Simulation summary

r2SCAN run on Sr2ReO3N (space group Cmcm) finished: nearest neighbours (Re–N) = 1.85 Å, nearest neighbours (Re–O) = 2.04 Å, nearest neighbours (Sr–O) = 2.45 Å
r2SCAN+rVV10 run on thallium promethium yttrium sulfide (Tl₃PmY₂S₆) (space group C2/m) finished: hole mass (normal to the ab plane) = 0.21 m_e, hole mass (along a) = 0.57 m_e, hole mass (along b) = 0.57 m_e